Simulation summary

We ran r²SCAN on Mn₆NiPt (P4/mmm) and found that its principal component of the electric field gradient at the platinum site is -0.40 ×10²¹ V/m² and its η of the EFG at Pt is 0.00. When the 197Au Mössbauer spectrum of CsKAuP (P21/m) is calculated with r2SCAN+rVV10, the Au Mössbauer ΔEQ is -6.36 mm/s, the principal component of the electric field gradient at the gold site is -59.9 ×10²¹ V/m² and the η of the EFG at Au is 0.06. We ran r²SCAN on BaPd(SeO3)2 (C2/c) and found that its root-mean-square displacement of barium atoms along a at 298 K is 0.125 Å, its root-mean-square displacement of barium atoms along b at 298 K is 0.122 Å, its Ba c-axis RMS displacement at 298 K is 0.101 Å, its root-mean-square displacement of palladium atoms along a at 298 K is 0.129 Å, its root-mean-square displacement of palladium atoms along b at 298 K is 0.090 Å and its Pd c-axis RMS displacement at 298 K is 0.102 Å. We ran HSE06+SOC on holes in Pb5I2F8 (R3m) and found that its (PF/τ)_max (300 K, abs(S) ≥ 100 μV/K) is 2.7 ×10¹⁰ W/(m K² s) and its (PF/τ)_max (600 K, abs(S) ≥ 100 μV/K) is 5.3 ×10¹⁰ W/(m K² s). When Zr2Pt3Au3 (R32) is calculated with r²SCAN, the principal component of the electric field gradient at the platinum site is -23.3 ×10²¹ V/m² and the η of the EFG at Pt is 0.37. We ran r²SCAN on Sc3Pt2Si4 (C2/m) and found that its principal component of the electric field gradient at the platinum site is 20.9 ×10²¹ V/m² and its η of the EFG at Pt is 0.01. When NiPd₈Ga₂ (C2/m) is calculated with r2SCAN+SOC, the orbital magnetic moment of nickel with spins along [0.32 0 1] is 0.071 μB and the m_orb(Ni) for M ∥ b is 0.073 μB. When Sr2Al (C2/m) is calculated with r²SCAN, the cohesive energy (E_coh) is 2.56 eV atom⁻¹, the total DOS at the Fermi energy is 0.50 per eV per atom, the bare electronic specific heat coefficient γ is 3.57 mJ/(mol K²) and the mass per unit volume is 2.66 g/cc.